compound & symmetry & theory & result \\
\hline
F7SiY & P21 & the Bethe-Salpeter equation (on r2SCAN's bands) & binding energy of the lowest singlet exciton by the Bethe-Salpeter equation 3.005 eV; height of the lowest singlet exciton above the lowest triplet 74.3 meV \\
HgRb2Se2 & Ibam & r²SCAN & density 4.90 g/cm³; energy above competing phases -30 meV/atom; cohesive energy 2.40 eV/atom \\
LiAgCuMnO4 & Pm & r2SCAN+U & volume 11 Å³/atom \\
HHfLuO3 & Pc & r²SCAN & calculated least direct gap 4.20 eV \\